Calculated properties

At the r2SCAN+rVV10 level, the reaction SiHCl2* → SiHCl* + Cl* (decomposition of an adsorbed fragment; the group's Cl moves to a surface Si atom that is three or more bonds from its site, and its Si atom bonds to a surface Si atom that is two bonds from its site) at the two atoms of one dimer (Si-SiHCl2 and Si-H) on otherwise clean Si(001)-2×1 (2.36 nm² cell) (remark: this method missed its lab check on barriers; a state with two lone dangling bonds may have a lower, spin-polarized form; the reference surface relaxed to a lower form) shows an activation energy E_a of 0.60 eV and a reverse barrier of 1.20 eV.
According to HSE06 on r2SCAN geometries, an O atom (bonded to 2 Ga and 1 Zn; 2.58 Å from the defect) at an O vacancy with one H 2.8 Å away (charge -1; as H on metal; the missing O was bonded to 3 Ga; the metals nearest to the vacant site are Ga at 1.5 Å, Ga at 1.6 Å, Ga at 2.3 Å, Ga at 2.9 Å and Ga at 3.1 Å) in a-GaZnO (Ga:Zn = 5:1) (remark: such values missed their lab check; a learned potential made the glass; metals trap two of the electrons) has a ¹⁷O QCC (C_Q) of 4.97 MHz.
At the transition-state theory on r2SCAN+rVV10 level, the ligand transfer F* + TiCl4 → Cl* + TiFCl3, which hands Cl to a top Hf atom (originally bonded to 5 F and 3 O; already with 2 Cl in place of as many F; already 2.8 Å from its original site) on fluorinated monoclinic HfO2(-111), with 18.3 F per nm² (1.31 nm² cell) (remark: this method missed its lab check on barriers; a higher saddle may lie on the way; a lower path may exist; the barrier may be largely the molecule's release from another site; the starting surface has a lower form; the surface is metastable, as it has a lower form) shows a log10 of the rate in s⁻¹ at which a free site reacts over the barrier with the gas at 1 Torr, 250 °C of -4.8 and a log10 of the rate in s⁻¹ at which a free site reacts over the barrier with the gas at 1 Torr, 350 °C of -4.0.
At the transition-state theory on HSE06-D3(BJ)//r2SCAN+rVV10 level, the reaction O-H* + TiCp(NMe2)3 → O-Ti(NMe2)3* + CpH (first ligand exchange) on hydroxylated anatase TiO2(001) with 4.7 terminal OH/nm² (1.28 nm² cell) (remark: r2SCAN+rVV10 missed its lab check on barriers; a barrierless path may exist; a lower path may exist; charge probably enters the slab's conduction band, so it's sensitive to the k-mesh and method) shows a base-10 logarithm of the rate constant (s⁻¹) at 100 °C, with the adsorbed state as the initial state of 0.4, a base-10 logarithm of the rate constant (s⁻¹) at 200 °C, with the adsorbed state as the initial state of 3.1, a base-10 logarithm of the rate constant (s⁻¹) at 300 °C, with the adsorbed state as the initial state of 4.9 and a base-10 logarithm of the rate constant (s⁻¹) at 400 °C, with the adsorbed state as the initial state of 6.1.
At the HSE06 ΔSCF on r2SCAN geometries level, a Ga atom (neighbours O at 1.80, 1.83, 1.84 and 1.99 Å; nearest metal In at 2.89 Å; 2.34 Å from the defect) at an O vacancy (charge +2; the missing O was bonded to 2 In and 1 Ga; nearest metals Ga at 2.3 Å, In at 2.5 Å, In at 2.6 Å, Zn at 2.9 Å and In at 3.1 Å) in amorphous In-Ga-Zn-O (In:Ga:Zn = 3:2:1) (remark: not checked against measurements; a learned potential made the glass; without the cell's charged background, about 0.2 eV higher per unit of positive charge) shows a ΔBE(Ga 2p) relative to the Ga mean in the defect-free film of 0.10 eV.
At the DFT (PBEsol) level, the solute Ag on the (111) surface of Co [Fm-3m] (unreconstructed, with the B step (close-packed, with a triangular microfacet), on the vicinal (332) surface with terraces 11.3 Å wide, one Ag per 7.3 Å of step, with Ag as an adatom on the terrace, in an hcp hollow) shows an Ag magnetic moment of 0.0 μ_B.
According to BEEF-vdW on rescaled rev-vdW-DF2 geometries, hexagonal MoSi2(10-11), Si-terminated, with one top-plane Si replaced by Pd (remark: the same calculation in rev-vdW-DF2 missed its lab check on pure metals) has a substitutional formation energy E_form (Pd supplied by solid palladium, Si removed to solid silicon) of 0.31 eV and a ΔE_seg (this site minus the equivalent site at 4.5 Å depth) of -1.22 eV.
According to one-shot HSE06 on r2SCAN+rVV10 orbitals and geometries, a free-standing (111) slab of polar orthorhombic (Pca21) HfO2 with 6 cation layers (polar axis c, with 1 × (OH⁻ added on the positive face and H⁺ added on the negative face), doped with 2 Gd for Hf and 1 O vacancy per 45 Å² cell, dopants in the outermost cation layer at the polarization's positive face) (remark: not checked against measurements; includes a lasting rearrangement of the host) has a solution energy E_sol referenced to C-type Gd2O3 and monoclinic HfO2 of -1.004 eV per Gd.
At the binary-encounter-Bethe (BEB) theory on Hartree-Fock orbitals with an ωB97M-V threshold level, gaseous ClO3 (name: chlorine trioxide) (remark: this method missed its lab check) shows a peak value of the total electron ionisation cross-section Q_ion of 5.81 Å².
According to rev-vdW-DF2, the band of the in-plane vibration of H bonded to three Ir (the higher in wavenumber of 2 such; one mode per cell) at the reacting site before the step OMe* + H* → MeOH (earlier: MeOH dissociates at a bond to H) on bare Ir(111) (1.0 nm² cell) (remark: not checked against measurements) has an IR band intensity per simulation cell (electric field along the surface normal) of 0.0 km/mol.
At the harmonic transition-state theory on RPBE//rev-vdW-DF2 level, the reaction Sc(N(CH3)2)3* → Sc(N(CH3)2)2* + N(CH3)2* on Al/Sc-terminated Al3Sc(111) precovered with 15.3 Al per nm² (2.03 nm² cell) (remark: the surface itself rearranges; an adsorbed state may be short-lived; only an estimate, as no saddle converged; may be too fast, as any rise to the separated fragments isn't counted) shows a base-10 logarithm of the forward reaction rate constant in s⁻¹ at 200 °C of 2.7, a base-10 logarithm of the forward reaction rate constant in s⁻¹ at 300 °C of 4.5 and a base-10 logarithm of the forward reaction rate constant in s⁻¹ at 400 °C of 5.7.
At the transition-state theory with Eckart tunneling on CCSD(T)//ωB97X-D3(BJ) level, the gas-phase proton-transfer reaction SiH3N(CH3)2 + HBr → SiH2BrN(CH3)2 + H2 (remark: the same calculation in ωB97M-V missed its lab check on rates; its basis overbinds saddles with such heavy atoms, so the barrier is probably too low) shows a log₁₀[k_∞(100 °C)/(cm³ molec⁻¹ s⁻¹)] of -29.4, a log₁₀[k_∞(200 °C)/(cm³ molec⁻¹ s⁻¹)] of -26.1, a log₁₀[k_∞(300 °C)/(cm³ molec⁻¹ s⁻¹)] of -23.8 and a log₁₀[k_∞(400 °C)/(cm³ molec⁻¹ s⁻¹)] of -22.2.
According to r2SCAN meta-GGA, an O atom (bonded to 2 In and 1 Ga; 3.42 Å from the defect) at an O vacancy (charge 0; the missing O was bonded to 2 In and 2 Ga; nearest metals In at 1.8 Å, Ga at 1.8 Å, In at 2.1 Å, Ga at 2.3 Å and Ga at 3.7 Å) in a-InGaO (In:Ga = 2:1) (remark: such values missed their lab check; a learned potential made the glass) has a ¹⁷O QCC (C_Q) of 5.60 MHz and an EFG tensor asymmetry of 0.13.
At the LC-ωPBE-D3(BJ)/SMD//B3LYP-D4 level, Ge-O bond breaking by acid hydrolysis (H3O⁺, aqueous) in the Ge(OH)3-OGe(OH)3 cluster model of GeO2 (6 further explicit waters, etchant at 1 mol/L, an alternative to the lowest path found, associative path) (remark: this method missed its lab check; probably too high, as the hydronium must stay beside the bond) shows an overall free-energy barrier ΔG‡ (25 °C, largest climb from the reactants or any earlier minimum) of 72.2 kJ/mol.
At the r2SCAN meta-GGA level, an O atom (bonded to 3 Ga; 2.76 Å from the defect) at an O vacancy (charge 0; the missing O was bonded to 2 In and 1 Ga; nearest metals Ga at 1.5 Å, In at 1.8 Å, In at 2.3 Å, Ga at 3.4 Å and Ga at 3.4 Å) in a-InGaO (In:Ga = 1:2) (remark: not checked against measurements; a learned potential made the glass; with the core hole its sign may differ) shows an initial-state contribution to the O 1s binding energy shift from the average over O atoms in the defect-free film of 0.62 eV and an initial-state O 1s core-level binding energy shift relative to the same atom in the defect-free structure of -0.03 eV.
According to HSE06 ΔSCF on r2SCAN+rVV10 geometries, an O atom (bonded to C, and to In of the surface; accepting an H bond from O) of intact adsorbed hexafluoroacetylacetone (enol) on bare InP(110) (coverage 0.68 per nm²) (remark: not checked against measurements) has a shift in O 1s binding energy from O bonded to C in gaseous Hhfac of -2.96 eV.